First-principles data

We ran r2SCAN+rVV10 on orthorhombic antipolar Hf0.5Zr0.5O2 (space group No. 61, Pbca) containing lutetium on 3.12% and tantalum on 3.12% of its cation sites (fully relaxed, single Hf15Zr15LuTaO64 SQS) and found that its mean Bader charge of Lu is 2.22 e, its mean Bader charge of Hf is 2.73 e, its mean Bader charge of Zr is 2.69 e, its mean Bader charge of Ta is 3.04 e and its mean Bader charge of O is -1.35 e.
We ran r2SCAN+rVV10 on polar orthorhombic HfO2 (space group Pca2_1) with 3.12% of the cations replaced by Lu and 3.12% by Ta (fully relaxed, single Hf30LuTaO64 SQS) and found that its mean Bader charge of Lu is 2.22 e, its mean Bader charge of Hf is 2.73 e, its mean Bader charge of Ta is 3.04 e and its mean Bader charge of O is -1.36 e.
When orthorhombic antipolar ZrO2 (space group No. 61, Pbca) containing lutetium on 6.25% and niobium on 6.25% of its cation sites (fully relaxed, single Zr28Lu2Nb2O64 SQS) is calculated with r2SCAN+rVV10, the mean Bader charge of Lu is 2.22 e, the mean Bader charge of Zr is 2.69 e, the mean Bader charge of Nb is 2.88 e and the mean Bader charge of O is -1.34 e.
When orthorhombic antipolar ZrO2 (space group No. 61, Pbca) containing lutetium on 3.12% and niobium on 3.12% of its cation sites (fully relaxed, single Zr30LuNbO64 SQS) is calculated with r2SCAN+rVV10, the mean Bader charge of Lu is 2.22 e, the mean Bader charge of Zr is 2.69 e, the mean Bader charge of Nb is 2.88 e and the mean Bader charge of O is -1.34 e.
When monoclinic P21/c ZrO2 with 18.8% cation-site Lu doping and 4.69% of O sites vacant for charge compensation (fully relaxed, single Zr26Lu6O61 SQS) is calculated with r2SCAN+rVV10 (remark: the monoclinic phase is strongly distorted), the mean Bader charge of Lu is 2.21 e, the mean Bader charge of Zr is 2.67 e and the mean Bader charge of O is -1.36 e.
When ZrO2:Lu (Pca2₁, 6.25% cation-site substitution, 1.56% of O sites vacant for charge balance) ((111) growth plane, +2% biaxial strain, disorder represented by a single quasi-random Zr30Lu2O63 supercell) is calculated with r2SCAN+rVV10, the mean Bader charge of Lu is 2.21 e, the mean Bader charge of Zr is 2.69 e and the mean Bader charge of O is -1.35 e.